Calculated properties

TeO2 (space group P-421m); r2SCAN+D4; calculated monolayer E$_g$,dir − E$_g$ 0.02 eV; IP of the freestanding monolayer 6.73 eV; work function difference ΔΦ between the two faces of a free-standing layer 0.00 eV; calculated bulk-to-monolayer band-gap widening 1.36 eV; net magnetic moment per unit area of a freestanding monolayer 0 μB per nm²
CuNbS$_3$ (space group P2$_1$/m, No. 11); r2SCAN+rVV10; calculated monolayer E$_g$,dir − E$_g$ 0.00 eV; IP of the freestanding monolayer 6.06 eV; work function difference ΔΦ between the two faces of a free-standing layer 0.00 eV; calculated bulk-to-monolayer band-gap widening 0.12 eV; net magnetic moment per unit area of a freestanding monolayer 0 μB per nm²
tantalum oxide dichloride (space group C2/m, No. 12); vdW-DF3-opt2; calculated monolayer E$_g$,dir − E$_g$ 0.11 eV; IP of the freestanding monolayer 5.86 eV; work function difference ΔΦ between the two faces of a free-standing layer 0.00 eV; calculated bulk-to-monolayer band-gap widening 0.07 eV; net magnetic moment per unit area of a freestanding monolayer 0 μB per nm²
Mg(ClO4)2 (space group P-3); vdW-DF-cx; calculated monolayer E$_g$,dir − E$_g$ 0.00 eV; IP of the freestanding monolayer 8.99 eV; work function difference ΔΦ between the two faces of a free-standing layer 0.00 eV; calculated bulk-to-monolayer band-gap widening 0.23 eV; net magnetic moment per unit area of a freestanding monolayer 0 μB per nm²
Pb$_2$(BF$_4$)IF$_2$ (space group Cmm2, No. 35); optB86b-vdW; calculated monolayer E$_g$,dir − E$_g$ 0.14 eV; IP of the freestanding monolayer 7.83 eV; work function difference ΔΦ between the two faces of a free-standing layer 2.15 eV; calculated bulk-to-monolayer band-gap widening 0.00 eV; net magnetic moment per unit area of a freestanding monolayer 0 μB per nm²
Pd$_2$SeS$_3$ (space group Cc, No. 9); r2SCAN+rVV10; calculated monolayer E$_g$,dir − E$_g$ 0.39 eV; IP of the freestanding monolayer 5.70 eV; work function difference ΔΦ between the two faces of a free-standing layer 0.22 eV; calculated bulk-to-monolayer band-gap widening 0.46 eV; net magnetic moment per unit area of a freestanding monolayer 0 μB per nm²
SiAs$_2$O$_5$ (space group P$\bar{4}$2$_1$m, No. 113); r2SCAN+rVV10; calculated monolayer E$_g$,dir − E$_g$ 0.00 eV; IP of the freestanding monolayer 6.57 eV; work function difference ΔΦ between the two faces of a free-standing layer 0.00 eV; calculated bulk-to-monolayer band-gap widening 0.86 eV; net magnetic moment per unit area of a freestanding monolayer 0 μB per nm²
3R-molybdenum ditelluride; r2SCAN+rVV10; calculated monolayer E$_g$,dir − E$_g$ 0.00 eV; IP of the freestanding monolayer 5.08 eV; work function difference ΔΦ between the two faces of a free-standing layer 0.00 eV; calculated bulk-to-monolayer band-gap widening 0.26 eV; net magnetic moment per unit area of a freestanding monolayer 0 μB per nm²
PdICl (space group Pc, No. 7); r2SCAN+rVV10; calculated monolayer E$_g$,dir − E$_g$ 0.29 eV; IP of the freestanding monolayer 5.96 eV; work function difference ΔΦ between the two faces of a free-standing layer 1.33 eV; calculated bulk-to-monolayer band-gap widening 0.21 eV; net magnetic moment per unit area of a freestanding monolayer 0 μB per nm²
AlAsO3 (space group R-3), orbitals: Al As O; r²SCAN; calculated monolayer E$_g$,dir − E$_g$ 0.44 eV; IP of the freestanding monolayer 6.14 eV; work function difference ΔΦ between the two faces of a free-standing layer 0.00 eV; calculated bulk-to-monolayer band-gap widening 0.86 eV; net magnetic moment per unit area of a freestanding monolayer 0 μB per nm²
NbReO4Br4 (space group C2); r2SCAN+rVV10; calculated monolayer E$_g$,dir − E$_g$ 0.01 eV; IP of the freestanding monolayer 6.97 eV; work function difference ΔΦ between the two faces of a free-standing layer 0.00 eV; calculated bulk-to-monolayer band-gap widening 0.00 eV; net magnetic moment per unit area of a freestanding monolayer 0 μB per nm²
bismuth nitride (space group P4/nmm, No. 129); r2SCAN+rVV10; calculated monolayer E$_g$,dir − E$_g$ 0.49 eV; IP of the freestanding monolayer 3.70 eV; work function difference ΔΦ between the two faces of a free-standing layer 0.00 eV; calculated bulk-to-monolayer band-gap widening 0.08 eV; net magnetic moment per unit area of a freestanding monolayer 0 μB per nm²
NbSeCl (space group R3m); GGA-PBE; calculated monolayer E$_g$,dir − E$_g$ 0.20 eV; IP of the freestanding monolayer 4.79 eV; work function difference ΔΦ between the two faces of a free-standing layer 1.08 eV; calculated bulk-to-monolayer band-gap widening 0.10 eV; net magnetic moment per unit area of a freestanding monolayer 0 μB per nm²
thorium tritelluride (space group P2$_1$/m, No. 11); vdW-DF-cx; calculated monolayer E$_g$,dir − E$_g$ 0.16 eV; IP of the freestanding monolayer 5.60 eV; work function difference ΔΦ between the two faces of a free-standing layer 0.00 eV; calculated bulk-to-monolayer band-gap widening 0.26 eV; net magnetic moment per unit area of a freestanding monolayer 0 μB per nm²
orthorhombic tin monosulfide (space group Pnma, No. 62), orbitals: S Sn; r2SCAN+rVV10; calculated monolayer E$_g$,dir − E$_g$ 0.07 eV; IP of the freestanding monolayer 4.95 eV; work function difference ΔΦ between the two faces of a free-standing layer 0.00 eV; calculated bulk-to-monolayer band-gap widening 0.89 eV; net magnetic moment per unit area of a freestanding monolayer 0 μB per nm²
Zr5S9Cl2 (space group C2/m); r2SCAN+rVV10; calculated monolayer E$_g$,dir − E$_g$ 0.00 eV; IP of the freestanding monolayer 7.05 eV; work function difference ΔΦ between the two faces of a free-standing layer 0.00 eV; calculated bulk-to-monolayer band-gap widening 0.18 eV; net magnetic moment per unit area of a freestanding monolayer 0 μB per nm²
Mg(OH)Cl (space group P21/m); vdW-DF3-opt2; calculated monolayer E$_g$,dir − E$_g$ 0.00 eV; IP of the freestanding monolayer 6.68 eV; work function difference ΔΦ between the two faces of a free-standing layer 0.00 eV; calculated bulk-to-monolayer band-gap widening -0.39 eV; net magnetic moment per unit area of a freestanding monolayer 0 μB per nm²
Bi2Ge2PoTe4 (space group P3m1); vdW-DF-cx; calculated monolayer E$_g$,dir − E$_g$ 0.09 eV; IP of the freestanding monolayer 4.92 eV; work function difference ΔΦ between the two faces of a free-standing layer 0.40 eV; calculated bulk-to-monolayer band-gap widening 0.44 eV; net magnetic moment per unit area of a freestanding monolayer 0 μB per nm²
PdTeSe$_4$ (space group P$\bar{1}$, No. 2); r2SCAN+rVV10; calculated monolayer E$_g$,dir − E$_g$ 0.65 eV; IP of the freestanding monolayer 5.01 eV; work function difference ΔΦ between the two faces of a free-standing layer 0.00 eV; calculated bulk-to-monolayer band-gap widening 0.35 eV; net magnetic moment per unit area of a freestanding monolayer 0 μB per nm²
2H-lead(II) iodide (space group P$\bar{3}$m1, No. 164); vdW-DF-cx; calculated monolayer E$_g$,dir − E$_g$ 0.35 eV; IP of the freestanding monolayer 6.37 eV; work function difference ΔΦ between the two faces of a free-standing layer 0.00 eV; calculated bulk-to-monolayer band-gap widening 0.40 eV; net magnetic moment per unit area of a freestanding monolayer 0 μB per nm²
BPN$_2$F$_2$ (space group P2$_1$, No. 4); optB86b-vdW; calculated monolayer E$_g$,dir − E$_g$ 0.05 eV; IP of the freestanding monolayer 8.21 eV; work function difference ΔΦ between the two faces of a free-standing layer 0.00 eV; calculated bulk-to-monolayer band-gap widening 0.06 eV; net magnetic moment per unit area of a freestanding monolayer 0 μB per nm²
BC$_8$N (space group Pc, No. 7); r2SCAN+rVV10; calculated monolayer E$_g$,dir − E$_g$ 0.00 eV; IP of the freestanding monolayer 4.22 eV; work function difference ΔΦ between the two faces of a free-standing layer 0.00 eV; calculated bulk-to-monolayer band-gap widening 0.04 eV; net magnetic moment per unit area of a freestanding monolayer 0 μB per nm²
GaTeCl (space group P3m1, No. 156); r2SCAN+D4; calculated monolayer E$_g$,dir − E$_g$ 0.10 eV; IP of the freestanding monolayer 6.66 eV; work function difference ΔΦ between the two faces of a free-standing layer 1.74 eV; calculated bulk-to-monolayer band-gap widening 0.14 eV; net magnetic moment per unit area of a freestanding monolayer 0 μB per nm²
Ge$_2$As$_2$Te$_5$ (space group P$\bar{3}$m1, No. 164); r2SCAN+D4; calculated monolayer E$_g$,dir − E$_g$ 0.08 eV; IP of the freestanding monolayer 4.69 eV; work function difference ΔΦ between the two faces of a free-standing layer 0.00 eV; calculated bulk-to-monolayer band-gap widening 0.15 eV; net magnetic moment per unit area of a freestanding monolayer 0 μB per nm²
copper(I) bromide (space group P4/nmm, No. 129); r²SCAN; calculated monolayer E$_g$,dir − E$_g$ 0.00 eV; IP of the freestanding monolayer 5.41 eV; work function difference ΔΦ between the two faces of a free-standing layer 0.00 eV; calculated bulk-to-monolayer band-gap widening 0.59 eV; net magnetic moment per unit area of a freestanding monolayer 0 μB per nm²
BePO3F (space group C2/m); r2SCAN+rVV10; calculated monolayer E$_g$,dir − E$_g$ 0.00 eV; IP of the freestanding monolayer 8.78 eV; work function difference ΔΦ between the two faces of a free-standing layer 0.00 eV; calculated bulk-to-monolayer band-gap widening 0.27 eV; net magnetic moment per unit area of a freestanding monolayer 0 μB per nm²
TlNbOBr$_4$ (space group C2, No. 5); vdW-DF3-opt2; calculated monolayer E$_g$,dir − E$_g$ 0.36 eV; IP of the freestanding monolayer 6.82 eV; work function difference ΔΦ between the two faces of a free-standing layer 0.00 eV; calculated bulk-to-monolayer band-gap widening 0.17 eV; net magnetic moment per unit area of a freestanding monolayer 0 μB per nm²
NaAg$_2$TaTe$_4$ (space group I$\bar{4}$2m, No. 121); r2SCAN+rVV10; calculated monolayer E$_g$,dir − E$_g$ 0.07 eV; IP of the freestanding monolayer 5.11 eV; work function difference ΔΦ between the two faces of a free-standing layer 0.00 eV; calculated bulk-to-monolayer band-gap widening 0.25 eV; net magnetic moment per unit area of a freestanding monolayer 0 μB per nm²
YBiPoSe$_2$ (space group R3m, No. 160); optB86b-vdW; calculated monolayer E$_g$,dir − E$_g$ 0.23 eV; IP of the freestanding monolayer 5.68 eV; work function difference ΔΦ between the two faces of a free-standing layer 1.84 eV; calculated bulk-to-monolayer band-gap widening 0.46 eV; net magnetic moment per unit area of a freestanding monolayer 0 μB per nm²
calcium bisulfide (space group P$\bar{3}$m1, No. 164), orbitals: Ca H S; r2SCAN+rVV10; calculated monolayer E$_g$,dir − E$_g$ 0.22 eV; IP of the freestanding monolayer 5.39 eV; work function difference ΔΦ between the two faces of a free-standing layer 0.00 eV; calculated bulk-to-monolayer band-gap widening 0.57 eV; net magnetic moment per unit area of a freestanding monolayer 0 μB per nm²
CdGaS2Cl (space group P3m1); vdW-DF-cx; calculated monolayer E$_g$,dir − E$_g$ 0.00 eV; IP of the freestanding monolayer 6.21 eV; work function difference ΔΦ between the two faces of a free-standing layer 1.38 eV; calculated bulk-to-monolayer band-gap widening 0.02 eV; net magnetic moment per unit area of a freestanding monolayer 0 μB per nm²
PdTeSe (space group P3m1, No. 156); r2SCAN+rVV10; calculated monolayer E$_g$,dir − E$_g$ 0.50 eV; IP of the freestanding monolayer 5.23 eV; work function difference ΔΦ between the two faces of a free-standing layer 0.87 eV; calculated bulk-to-monolayer band-gap widening 0.47 eV; net magnetic moment per unit area of a freestanding monolayer 0 μB per nm²